Calculated properties

trigonal ordered Sn0.5Ge0.5S0.5Se1.5 in P3m1 (+0.8% biaxial strain in the (0001) plane) was studied in BEEF-vdW, where its strain energy equals 1.339 meV per atom and its average in-plane stress (tensile positive) equals 0.886 GPa.